{"formula": "ordered Cs0.5Rb0.5RuS2", "sg": "Cm", "xc": "r2SCAN+rVV10", "mean atomic volume [Å3/atom]": 26}